Calculated properties

Crystal  System  Theory  Remark  Result
ligand exchange between Nb(CH<sub>3</sub>)<sub>3</sub>Cl<sub>2</sub> and SiH<sub>3</sub>N(CH<sub>3</sub>)<sub>2</sub> to give Nb(N(CH<sub>3</sub>)<sub>2</sub>)(CH<sub>3</sub>)<sub>2</sub>Cl<sub>2</sub> and SiH<sub>3</sub>CH<sub>3</sub> in the gas phase  -  transition-state theory with Eckart tunneling on r²SCAN-D4//ωB97X-D3(BJ)  not checked against measurements  decadic logarithm of the reaction rate constant in cm³ per molecule per second at 100 °C in the high-pressure limit -30.4; decadic logarithm of the reaction rate constant in cm³ per molecule per second at 200 °C in the high-pressure limit -27.6; decadic logarithm of the reaction rate constant in cm³ per molecule per second at 300 °C in the high-pressure limit -25.8; decadic logarithm of the reaction rate constant in cm³ per molecule per second at 400 °C in the high-pressure limit -24.5
amorphous GaZnO_x (Ga/Zn = 1/1)  O atom (bonded to 1 Ga and 2 Zn; 3.18 Å from the defect) at an O vacancy holding one H (charge -1; as H on metal; the missing O was bonded to 1 Ga and 2 Zn; nearest metals Ga at 1.7 Å, Zn at 2.0 Å, Zn at 2.3 Å, Zn at 2.8 Å and Ga at 3.6 Å)  DFT (r2SCAN)  not checked against measurements; a learned potential made the glass; it may ionize in a larger cell; metals trap two of the electrons; without the cell's charged background, about 0.2 eV higher per unit of positive charge; with the core hole its sign may differ  initial-state oxygen 1s core-electron binding energy minus its mean value in the film without defects -0.47 eV; defect-induced initial-state shift in the O 1s binding energy of the same atom 0.48 eV